First-principles data

AM05 gives chromium tungsten nitride (CrWN2) in Pmm2, No. 25 (-0.8% biaxial strain in the (001) plane) a calculated bandgap of 0.00 eV.
rVV10 gives TiVS2Se2 in P-3m1, No. 164 a calculated bandgap of 0.00 eV.